{"compound": "InGaZnO4", "space_group": "P2/m", "system": "P on the O site (P(O)), row-type Ga/Zn arrangement, net charge: -1, defect symmetry: Cs", "method": "HSE06 at r2SCAN's lattice", "remark": "the structure may be metastable in r2SCAN", "length of the defect's P-Zn bond [Å]": 2.171}